Task: estimate the r2SCAN+rVV10 result for the sodium barium yttrium chloride NaBaYCl$_{6}$ (space group P$\bar{3}$1c) (remark: has imaginary modes).
Answer: most negative phonon frequency -12 cm-1, phonon cutoff frequency 304 cm-1 and highest longitudinal-optic mode frequency at the Brillouin zone centre 304 cm-1